Computed values

We ran r2SCAN + one-dimensional multiphonon theory with HSE06 coupling on the As_{N}–H_{i} pair in hexagonal gallium nitride (spin-polarized, total moment 1 μB at charge state 0 and 0 μB at charge state -1, not the lowest-energy structure but a metastable one at charge state 0) (remark: one charge is never the lowest (negative U); such values missed their lab check badly, and real capture can be far faster) and found that its direct multiphonon capture cross-section at 300 K (electron capture at charge 0) is 3.2e-15 cm².